Simulation summary

vdW-DF2 predicts that the (001) facet of ordered Hf₀.₅Zr₀.₅O₂ [P2₁/c, #14] (5.4 Å thick film) has an ionization energy of 6.87 eV. vdW-DF-C09 predicts that the (112̄0) facet of AuCrO₂ [R3̄m, #166] (9.1 Å thick film) has an ionization energy of 4.45 eV.